According to r2SCAN, Sc3SbSe2 in C2/c, monoclinic has a ρλ product along the least favorable axis of 21.8 ×10⁻¹⁶ Ω m². According to r²SCAN+rVV10, RhOsLa4Cl2 in P2/m, monoclinic has a ρλ product along the least favorable axis of 171 ×10⁻¹⁶ Ω m². According to r2SCAN, hexagonal TiB2 has a ρλ product along the least favorable axis of 26.2 ×10⁻¹⁶ Ω m². According to r2SCAN, Sn3InIr4Ca2 in P-4m2, tetragonal has a ρλ product along the least favorable axis of 33.0 ×10⁻¹⁶ Ω m². According to r2SCAN, Sc3CuGa3 in C2/m has a ρλ product along the least favorable axis of 34.5 ×10⁻¹⁶ Ω m². At the r2SCAN level, NbSnYb2O6 in C2/m, monoclinic shows a ρλ product along the least favorable axis of 242 ×10⁻¹⁶ Ω m² and a spin polarization of the current of -100 %. At the r²SCAN+U level, Cu3ZnF7 in R3m shows a ρλ product along the least favorable axis of 314 ×10⁻¹⁶ Ω m² and a spin polarization of the current of -100 %. At the r2SCAN level, LaAgO3 in R-3c shows a ρλ product along the least favorable axis of 49.7 ×10⁻¹⁶ Ω m².